Calculated properties

We ran optB88-vdW//rev-vdW-DF2 on the reaction Al(Me-amd)Cl* → Al(Me-amd)* + Cl* on Al-terminated Ni2Al3(10-11) (Me-amd: N,N'-dimethylacetamidinate) (remark: this method puts whole depositions too far uphill) and found that its reaction energy (each species adsorbed separately) is 0.26 eV.
We ran rev-vdW-DF2 on breakdown of OC(O)CHCO already adsorbed on rhodium (100) into CHC(O)O* and CO* (remark: not checked against measurements) and found that its reaction energy (each species adsorbed separately) is -0.36 eV.
When the dissociation of adsorbed SiI3CH2CHCH2 into adsorbed SiI2CH2CHCH2 and I on the Co/Si-terminated CoSi2(110) surface is calculated with optB88-vdW//rev-vdW-DF2 (remark: not checked against measurements), the reaction energy (each species adsorbed separately) is -1.44 eV.
We ran r2SCAN+rVV10 on the etch step *RuCl3 + *Cl → RuCl4(g) (the Ru is an adatom, and takes Cl from the terrace) on Ru(10-10) with 1.1 Cl per nm² on its terrace (0.92 nm² cell) (remark: not checked against measurements; its electronic state is in doubt; r2SCAN+rVV10's magnetism here may be an artefact) and found that its reaction energy (to the adsorbed products, before desorption) is 0.48 eV.
When the surface reaction Si2H6(ad) → SiH3SiH2(ad) + H(ad) on the Si termination of tetragonal WSi2(112) in the presence of preadsorbed Si (9.6 atoms per nm²) (cell cross-section 1.24 nm^2) is calculated with optB88-vdW//rev-vdW-DF2 (remark: not checked against measurements; the surface itself rearranges), the reaction energy (each species adsorbed separately) is -0.65 eV.
We ran r2SCAN+rVV10//rev-vdW-DF2 on the reaction SiH3SiH2* → SiH3* + SiH2* on Ru/Si-terminated CsCl-type RuSi(110) precovered with 8.2 Si per nm² (cell cross-section 0.97 nm^2) (remark: not checked against measurements; the surface itself rearranges; an adsorbed state may be short-lived; a pose with a barely broken bond is lower) and found that its reaction energy (each species adsorbed separately) is -1.00 eV.
We ran r2SCAN+rVV10//rev-vdW-DF2 on the AlClI3* → AlI3* + Cl* step on the (101) face of Al/Cu-terminated θ-CuAl2 (remark: this method puts whole depositions too far uphill) and found that its reaction energy (each species adsorbed separately) is -0.93 eV.
When the dissociation of adsorbed SiF2N(CH3)2 into adsorbed SiFN(CH3)2 and F on Ni/Si-terminated NiSi(010) (b < a < c setting) is calculated with rev-vdW-DF2 (remark: not checked against measurements), the reaction energy (each species adsorbed separately) is -0.45 eV.
When the ligand transfer O* + Hacac → O-H* + acac*, which hands acac to a top W atom (originally bonded to 5 O) on bare (001) surface of monoclinic WO3 (1.08 nm^2 surface supercell) is calculated with HSE06-D3(BJ)//r2SCAN+rVV10 (remark: not checked against measurements; its electronic state is in doubt; other bonds change too), the reaction energy (from the separated reactants to the product) is 2.96 eV.
When the reaction Sr-O + HF → Sr-F + H-O of one molecule with one Sr-O bond in amorphous SrTiO3 (at one 2.59 Å bond picked as typical, with the attacked Sr bonded to 7 O, and the leaving O to 1 Ti and 3 Sr at angles of 106°, 110° and 118° to the bond) is calculated with r2SCAN+rVV10 (remark: this method missed its lab check on reaction energies; a learned potential made the glass; other bonds change too; the search is unsure in glasses with a metal; the molecule falls apart with no barrier; the attacked bond doesn't fully break), the reaction energy (from the free gas and the empty glass, negative if favourable) is -0.89 eV.
When the reaction Al(CH3CH(CH2)CH3)2(Cp)* → Al(CH3CH(CH2)CH3)(Cp)* + CH3CH(CH2)CH3* on Al-terminated D023-ZrAl3(110) is calculated with r2SCAN+rVV10//rev-vdW-DF2 (remark: this method puts whole depositions too far uphill), the reaction energy (each species adsorbed separately) is -0.50 eV.
When the reaction AlCl2* → AlCl* + Cl* (decomposition of an adsorbed fragment; the group's Cl moves to a surface Si atom that is three or more bonds from its site) at neighbouring atoms of two dimers in one row (Si-AlCl2 and Si-Cl) on otherwise clean Si(001)-(2×1) (slab area 2.36 nm² per cell) is calculated with r2SCAN+rVV10 (remark: not checked against measurements; the surface rearranged as it relaxed), the reaction energy is 0.04 eV and the reaction energy (to the product, at the best site found) is -0.39 eV.
We ran r2SCAN+rVV10//rev-vdW-DF2 on the reaction H2O2* → 2 OH* on Mo(110) precovered with 8.9 Cl per nm² (1.12 nm² cell) (remark: not checked against measurements; an adsorbed state may be short-lived; only a state on top of the layer, and a chemisorbed one may have been missed; the layer rearranges into a higher form than its reference, and a lower one may exist) and found that its reaction energy (each species adsorbed separately) is -5.08 eV.
When the reaction CoO(Me-amd)* → CoO* + Me-amd* on Co(0001) (Me-amd: N,N'-dimethylacetamidinate) is calculated with r2SCAN+rVV10//rev-vdW-DF2 (remark: this method puts whole depositions too far uphill), the reaction energy (each species adsorbed separately) is 0.31 eV.
When the elementary step BH3(ad) → BH2(ad) + H(ad) on acac-modified Ir(111) (ligand density 1.9 nm⁻²) (1.61 nm² cell, acac: acetylacetonate) is calculated with rev-vdW-DF2 (remark: not checked against measurements), the reaction energy (each species adsorbed separately) is 0.01 eV.
When the etch step (*Sb)2(*SbBr)GaBr → the surface without it + GaBr(g) (GaBr leaving; once the site has reacted with 1 Br2) on clean GaSb(110) surface (1.58 nm^2 surface supercell) is calculated with r2SCAN+rVV10 (remark: not checked against measurements; it's only for a move to another site), the reaction energy (to the adsorbed products, before desorption) is 0.95 eV.
We ran rev-vdW-DF2 on the reaction CH3CCHC* → CH2CCHC* + H* on Si-terminated HfSi(210) (axes b < c < a) (remark: not checked against measurements) and found that its reaction energy (each species adsorbed separately) is 0.37 eV.
We ran r2SCAN+rVV10//rev-vdW-DF2 on the reaction Ti(N(CH3)2)2Cl2* + SiI3* → Ti(N(CH3)2)2Cl* + SiClI3* on Si-terminated C49-TiSi2(021) (axes a < c < b) (remark: this method puts whole depositions too far uphill; the surface itself rearranges; an adsorbate has partly split) and found that its reaction energy (each species adsorbed separately) is 1.22 eV.
When CH2CCH(ads) → CH2C(ads) + CH(ads) on mixed-terminated (Al/Ru) RuAl(110) is calculated with optB88-vdW//rev-vdW-DF2 (remark: not checked against measurements), the reaction energy (each species adsorbed separately) is -0.36 eV.
When the elementary step C6H6* → CHCHCHCHCHCH* on the Pt(111) surface is calculated with RPBE//rev-vdW-DF2 (remark: not checked against measurements), the reaction energy (each species adsorbed separately) is 1.03 eV.
When the reaction Ta-N + CH3OH → Ta-OCH3 + H-N of one molecule with one Ta-N bond in amorphous Ta3N5 (mean over 3 typical bonds) is calculated with r2SCAN+rVV10 (remark: this method missed its lab check on reaction energies; a learned potential made the glass; the search is unsure in glasses with a metal; many such bonds gave no path; at some sites the attacked bond doesn't fully break), the reaction energy (from the free gas and the empty glass, negative if favourable) is 2.44 eV.
We ran rev-vdW-DF2//r2SCAN+rVV10 on the ligand transfer O* + BF3 → O-BF2* + F*, which hands F to a top Al atom (originally bonded to 3 O) on bare α-Al2O3(0001) (1.37 nm² cell) (remark: not checked against measurements; other bonds change too) and found that its reaction energy (from the separated reactants to the product) is -2.37 eV.
When the etch step (*Ge)3GeCl + Cl2(g) → (*Ge)2GeCl2 + *GeCl (Cl2 breaking the Ge-Ge back bond) on Ge(111), with one H on each top Ge atom (1.25 nm² cell) is calculated with r2SCAN+rVV10 (remark: not checked against measurements; a ligand bridges two atoms, which the equation doesn't show; other bonds change too), the reaction energy (from the separated reactants to the product) is -0.51 eV.
When the etch step (*Si)CH3 + H(g) → *Si• + CH4(g) (H• breaking the last C-Si back bond, from the C side; once the site has reacted with 2 H2) on H-terminated 4H-SiC(000-1) (one H per surface C atom) (supercell cross-section 0.98 nm²) is calculated with r2SCAN+rVV10 (remark: not checked against measurements; may include the relief of strain in an etched pit; on the hexagonally stacked one of this polytype's two terraces), the reaction energy (from the separated reactants to the separated products) is -2.61 eV, the reaction energy (from the separated reactants to the adsorbed products, before desorption) is -2.78 eV and the desorption energy of the gaseous product is 0.16 eV.
When the etch step (*Ge)2GeCl2 → the surface without it + GeCl2(g) (GeCl2 leaving; once the site has reacted with 1 HCl) on (100)-oriented Si0.5Ge0.5 with a 2×1 surface whose dimer atoms each carry one Cl (at the Ge that starts bonded to Cl at 2.17, Cl at 2.18, Ge at 2.45 and Ge at 2.46 Å, whose 2.45 Å bond breaks, whose 2.46 Å bond breaks, 1.22 nm² cell) is calculated with rev-vdW-DF2//r2SCAN+rVV10 (remark: not checked against measurements; includes the strain of a crowded layer; one random arrangement of the alloy), the reaction energy (to the adsorbed products, before desorption) is 0.71 eV.
When Si2H6* dissociation to SiH3SiH2* and H* on the Co/Si-terminated CoSi(100) surface at a preadsorbed PF3 coverage of 4.3 nm⁻² (cell cross-section 1.17 nm^2) is calculated with r2SCAN+rVV10//rev-vdW-DF2 (remark: not checked against measurements; the slab's lower magnetic state isn't used), the reaction energy (each species adsorbed separately) is -0.15 eV.
We ran RPBE//rev-vdW-DF2 on the surface reaction MoOBr3(a) → MoBr3(a) + O(a) on the Si termination of hexagonal MoSi2(10-11) (remark: this method puts whole depositions too far uphill; the surface itself rearranges) and found that its reaction energy (each species adsorbed separately) is -0.27 eV.
We ran r2SCAN on r2SCAN+rVV10 geometries on the reaction La-O + HCl → La-Cl + H-O of one molecule with one La-O bond in LaAlO3 glass (lowest value found among bonds of this type) (remark: the same calculation in r2SCAN+rVV10 missed its lab check on reaction energies; a learned potential made the glass; the search is unsure in glasses with a metal) and found that its reaction energy (from the free gas and the empty glass, negative if favourable) is -1.22 eV.
We ran optB88-vdW//rev-vdW-DF2 on Al(CH3)2F(ads) → Al(CH3)F(ads) + CH3(ads) on mixed-terminated (Al/Co) CoAl(110) (remark: this method puts whole depositions too far uphill) and found that its reaction energy (each species adsorbed separately) is -0.62 eV.
When the reaction Ta((CH3)3CN)(N(CH3)2)3(NH3)* → Ta((CH3)3CN)(HN(CH3)2)(N(CH3)2)2(NH2)* on N-terminated ε-TaN(10-11) is calculated with rev-vdW-DF2 (remark: this method puts whole depositions too far uphill; a pose with a barely broken bond is lower), the reaction energy (each species adsorbed separately) is -0.65 eV.
When the etch step *Ga + *AsH + HF(g) + NH3(g) → *Ga-F + *AsH-H + NH3(g) (HF splitting its H-F bond over Ga and AsH, with NH3 as the proton's relay) on GaAs(110) with OH singly bound to each top Ga and H singly bound to each top As (1.35 nm^2 surface supercell) is calculated with r2SCAN+rVV10 (remark: not checked against measurements; other bonds change too; the surface is metastable, as it has a lower form), the reaction energy (from the separated reactants to the separated products) is 0.79 eV and the reaction energy (from the separated reactants to the adsorbed products, before desorption) is 0.01 eV.
When Al(CH3CH(CH2)CH3)2* + CuCl* → Al(CH3CH(CH2)CH3)2Cl* + Cu* over the η2-CuAl(001) surface terminated by Al and Cu (cell axes b < c < a) is calculated with r2SCAN+rVV10//rev-vdW-DF2 (remark: this method puts whole depositions too far uphill), the reaction energy (each species adsorbed separately) is 0.18 eV.